Simulation summary

Q: What does B2GP-PLYP-D3(BJ)//ωB97X-D3(BJ) give for the gas-phase dissociative electron attachment e⁻ + Al(allyl)3 → Al(allyl)2⁻ + allyl (remark: not checked against measurements)?
A: The thermochemical threshold energy at 0 K is 1.50 eV.